First-principles data

With harmonic transition-state theory on optB88-vdW//rev-vdW-DF2, we obtain for the reaction Mo((CH3)3CN)2(N(CH3)2)2* + H* → Mo((CH3)3CN)2(N(CH3)2)* + HN(CH3)2* on Mo/Si-terminated tetragonal MoSi2(110) (remark: the same calculation in rev-vdW-DF2 missed its lab check on barriers) a log10(kf/s⁻¹) at 200 °C, per site at unit coverages of 2.3, a log10(kf/s⁻¹) at 300 °C, per site at unit coverages of 4.4, a log10(kf/s⁻¹) at 400 °C, per site at unit coverages of 5.9 and a base-10 logarithm of the per-site reverse rate constant in s⁻¹ at 300 °C and unit coverages of -6.0.
With optB88-vdW//rev-vdW-DF2, we obtain for the reaction Ru(dmbd)(CO)3* → Ru(CH3C(CH2)C(CH2)CH2)(CO)3* + H* on Al-terminated RuAl(100) precovered with 1.9 CH3CH(CH2)CH3 per nm² (1.61 nm² cell, dmbd: 2,3-dimethylbutadiene) (remark: the same calculation in rev-vdW-DF2 missed its lab check on clean surfaces' barriers; DFT didn't follow the whole path) a reaction barrier measured from the adsorbed reactant of 1.41 eV.
Calculations on Fe replacing Si in 3C-silicon carbide [F4̄3m, cubic] (total magnetic moment 3 μB for q = +1 and 4 μB for q = 0) with DD-r2SCAN + one-dimensional multiphonon theory with HSE06 coupling (remark: from an extrapolated curve; such values missed their lab check badly, and real capture can be far faster) yield a hole capture cross-section σp at room temperature via direct multiphonon emission, defect charge q = 0 before capture of 3.8e-16 cm².
With HSE06 on r2SCAN+rVV10 geometries, we obtain for a free-standing (100) film of 4 cation layers cut from non-polar orthorhombic (Pbcn) Hf0.5Zr0.5O2 (indexed on a 4.9 × 5.7 × 5.2 Å cell, Hf and Zr in alternate planes, bare) (remark: not checked against measurements; it may have no barrier to the lower form; only metastable) a specific surface energy (mean of both faces) of 1.88 J/m², a relative energy with the bulk monoclinic (P21/c) phase set to zero of 953.6 meV per cation and an absolute value of the vacuum-level discontinuity across the film of 0.00 eV.